Calculated properties

Calculations on V3Mo2Pd [P4/mmm] with r²SCAN yield an energy of formation of -0.12 eV/atom.
Calculations on MnPdPt3Zn3 [Pmmm] with PET-OMat-S (machine-learned potential) yield an energy of formation of -0.53 eV/atom.
With PBEsol, we obtain for LaAl3O6 [C2/c] an energy of formation of -3.11 eV/atom.
With r2SCAN+rVV10, we obtain for NbNi4 [Imma] an energy of formation of -0.17 eV/atom.
Calculations on La7BiSb2N2 [I4/mmm] with PBEsol yield an energy of formation of -1.12 eV/atom.
With r²SCAN, we obtain for Hf2ZrRhAu2Al3 [Amm2] an energy of formation of -0.80 eV/atom.
With r2SCAN+D3(BJ), we obtain for a nanosheet of Hf4ZrS4Se6 [Cm] (1L) an energy of formation of -1.60 eV/atom.
With BEEF-vdW, we obtain for Ti8Ge4AlSnPb2 [C2/m] (remark: doubtful: it includes the strain energy of another functional's geometry) an energy of formation of -0.15 eV/atom.
Calculations on Hf3RhAu2Al3 [P-62m] with PET-MAD-S 1.6 (machine-learned potential) yield an energy of formation of -0.76 eV/atom.
Calculations on Pt5Al [C2/m] with r2SCAN+SOC (remark: doubtful: it includes the strain energy of another functional's geometry) yield an energy of formation of -0.43 eV/atom.
With rVV10, we obtain for TaMoWReSe8 [Pmm2] an energy of formation of -0.47 eV/atom.
Calculations on IrCu [C2/m] with r2SCAN+SOC (remark: doubtful: it includes the strain energy of another functional's geometry) yield an energy of formation of 0.14 eV/atom.
Calculations on MgHfZrZn [P4mm] with r2SCAN+SOC yield an energy of formation of -0.10 eV/atom.
With PET-OMat-S (machine-learned potential), we obtain for Hg3Mg6SeS5Te3 [P31m] an energy of formation of -0.86 eV/atom.
Calculations on BaSiTe3 [P-1] with PBEsol+D3(BJ) (remark: doubtful: it includes the strain energy of another functional's geometry) yield an energy of formation of -0.64 eV/atom.
Calculations on MgHgZn2S4 [Cm] with r²SCAN yield an energy of formation of -0.94 eV/atom.
Calculations on Ca2Pd6Sn [P-3m1] with HSE06 (remark: doubtful: it includes the strain energy of another functional's geometry) yield an energy of formation of -0.73 eV/atom.
Calculations on TaRuCo [P63/mmc] with MACE-MPA-0 (machine-learned potential) yield an energy of formation of -0.31 eV/atom.
Calculations on Gd2S3-type Sc2O3 with HSE06 yield an energy of formation of -3.58 eV/atom. In the lab, Sc2O3 (Ia-3) shows a formation enthalpy of -1906.7 kJ/mol (298 K).
With rSCAN, we obtain for Ta3VFe4P4 [Pm] (remark: doubtful: it includes the strain energy of another functional's geometry) an energy of formation of -0.75 eV/atom.
With r²SCAN, we obtain for Y4In3GaAl8 [I4/mmm] an energy of formation of -0.44 eV/atom.
With SCAN, we obtain for AgIn5Se8 [P-42m] (remark: doubtful: it includes the strain energy of another functional's geometry) an energy of formation of -0.59 eV/atom.
Calculations on TaNb3Ir5 [Imm2] with r²SCAN yield an energy of formation of -0.58 eV/atom.
Calculations on Ba2SrPbO5 [P-42m] with MS1 yield an energy of formation of -2.14 eV/atom.
With r²SCAN, we obtain for Eu2Co3RuSi4 [C222] an energy of formation of -0.65 eV/atom.
Calculations on NiAu2In [I4/mmm] with r²SCAN yield an energy of formation of -0.05 eV/atom.
Calculations on ScRhAu2 [I-4m2] with SG4 (remark: doubtful: it includes the strain energy of another functional's geometry) yield an energy of formation of -0.62 eV/atom.
With rMS-RPBEl, we obtain for BaIrNiCu [R3m] (remark: doubtful: it includes the strain energy of another functional's geometry) an energy of formation of -0.03 eV/atom.
With AM05, we obtain for BaSr2Ca4 [P3m1] (remark: doubtful: it includes the strain energy of another functional's geometry) an energy of formation of 0.08 eV/atom.
Calculations on Co2NiSi3 [P-3m1] with r2SCAN+rVV10 yield an energy of formation of -0.31 eV/atom.
With PBEsol, we obtain for AgCuAu2Sn2 [Immm] an energy of formation of -0.11 eV/atom.
Calculations on TiNiCu2 [P4/nmm] with PBEsol yield an energy of formation of -0.20 eV/atom.